YI3 in R-3 by an optimally tuned hybrid (PBE-based, with a spin-orbit correction) → calculated excess of the least direct gap over the band gap, by the optimally tuned hybrid 0.40 eV
cesium hexafluorobromate in R$\bar{3}$, gap: own, wavelength: 589, thickness: 500 by r²SCAN+rVV10 → calculated height of the onset of absorption above the band gap 0.00 eV, calculated Kane energy of the transition across the least direct gap 1.06 eV, refractive index at 589 nm 1.87, birefringence at 589 nm 0.001
KCuP$_{3}$ in Fmmm by r²SCAN+rVV10 → net magnetic moment 0.0 μB per atom
thorium monotelluride in Pm$\bar{3}$m by r2SCAN → phonon-limited resistivity at 300 K along the best direction in r2SCAN 8.54 μΩ cm, ratio of the highest to the lowest resistivity by direction in r2SCAN 1, phonon-limited resistivity at 77 K by Ziman's formula in r2SCAN 1.68 μΩ cm, rise of the phonon-limited resistivity with temperature at 300 K in r2SCAN 0.35 % per K, Drude lifetime of the electrons at 300 K in r2SCAN 30.9 fs, plasma energy in r2SCAN 4.31 eV